First-principles data

1. α-aluminum(III) oxide [No. 167], interstitial hydrogen neighboring yttrium on the aluminum site, most stable geometry for each charge state: HSE06 (remark: not checked against measurements) shift of the defect formation energy on -1.5% hydrostatic volume change, q = +1, Fermi level pinned at the valence band maximum 388 meV, shift of the defect formation energy on +1.5% hydrostatic volume change, q = +1, Fermi level pinned at the valence band maximum -381 meV, strain-induced shift in formation energy under -2% in-plane biaxial strain on (001), q = +1, E$_{F}$ = E$_{VBM}$ 1011 meV, strain-induced shift in formation energy under +2% in-plane biaxial strain on (001), q = +1, E$_{F}$ = E$_{VBM}$ -767 meV, formation energy at -1% strain under [100] uniaxial stress relative to the unstrained crystal, charge state +1, energetically most favourable orientation, Fermi level at the valence band maximum 146 meV, formation energy at +1% strain under [100] uniaxial stress relative to the unstrained crystal, charge state +1, energetically most favourable orientation, Fermi level at the valence band maximum -162 meV
2. carbon [No. 227], native carbon interstitial neighboring a substitutional beryllium dopant, most stable geometry for each charge state: HSE06 (remark: the spin is unsure) shift of the defect formation energy on -1.5% hydrostatic volume change, q = -2, Fermi level pinned at the valence band maximum 604 meV, shift of the defect formation energy on +1.5% hydrostatic volume change, q = -2, Fermi level pinned at the valence band maximum -596 meV, formation energy shift for q = -2 at E$_{F}$ = E$_{V}$ under -2% in-plane biaxial strain on (001), energetically preferred orientation 481 meV, formation energy shift for q = -2 at E$_{F}$ = E$_{V}$ under +2% in-plane biaxial strain on (001), energetically preferred orientation -2606 meV, formation energy at -1% strain under [110] uniaxial stress relative to the unstrained crystal, charge state -2, energetically most favourable orientation, Fermi level at the valence band maximum 59 meV, formation energy at +1% strain under [110] uniaxial stress relative to the unstrained crystal, charge state -2, energetically most favourable orientation, Fermi level at the valence band maximum -670 meV
3. polar orthorhombic hafnium(IV) oxide [No. 29], nitrogen on the oxygen site neighboring lanthanum on the hafnium site, most stable geometry for each charge state: HSE06 (remark: not checked against measurements) formation energy change ΔE$_{form}$ of the defect in charge state 0 for a -1.5% hydrostatic change in cell volume 301 meV, formation energy change ΔE$_{form}$ of the defect in charge state 0 for a +1.5% hydrostatic change in cell volume -292 meV, formation enthalpy change of the defect in charge state 0 with -2% equibiaxial strain in the (001) plane 373 meV, formation enthalpy change of the defect in charge state 0 with +2% equibiaxial strain in the (001) plane -367 meV, ΔE$_{f}$ (q = 0) at -1% strain under uniaxial stress along [100] 98 meV, ΔE$_{f}$ (q = 0) at +1% strain under uniaxial stress along [100] -93 meV
4. HfZrO4 [Pc], C on O's site next to C on O's site, an ordered alloy, in its lowest form at each charge: HSE06 (remark: not checked against measurements) formation energy change ΔE$_{form}$ of the defect in charge state 0 for a -1.5% hydrostatic change in cell volume 150 meV, formation energy change ΔE$_{form}$ of the defect in charge state 0 for a +1.5% hydrostatic change in cell volume -151 meV, formation enthalpy change of the defect in charge state 0 with -2% equibiaxial strain in the (001) plane 700 meV, formation enthalpy change of the defect in charge state 0 with +2% equibiaxial strain in the (001) plane -706 meV, ΔE$_{f}$ (q = 0) at -1% strain under uniaxial stress along [100] 129 meV, ΔE$_{f}$ (q = 0) at +1% strain under uniaxial stress along [100] -134 meV